DFT results

With PET-OMat-S (machine-learned potential), we obtain for ferroelectric lithium niobate (-0.5% biaxial strain in the (10-10) plane) an E_strain of 0.379 meV atom⁻¹ and a ⟨σ_∥⟩ (tension positive) of -1.107 GPa. With PET-OMat-S (machine-learned potential), we obtain for Cd6HgTe7 (cadmium mercury telluride) (space group R3m) a formation enthalpy of -0.42 eV/atom.